DFT results

With HSE06+SOC, we obtain for ordered HfSe1.5S1.5 (space group Pm, monoclinic) an intrinsic σ/τ along the most conductive axis at 600 K of 0.00015 ×10¹⁸ per Ω m s, an intrinsic σ/τ along the most conductive axis at 900 K of 0.013 ×10¹⁸ per Ω m s, a σ2/τ (undoped, 600 K) of 9e-05 ×10¹⁸ per Ω m s, a σ2/τ (undoped, 900 K) of 0.0095 ×10¹⁸ per Ω m s, a σ3/τ (undoped, 600 K) of 4.7e-06 ×10¹⁸ per Ω m s and a σ3/τ (undoped, 900 K) of 0.00031 ×10¹⁸ per Ω m s.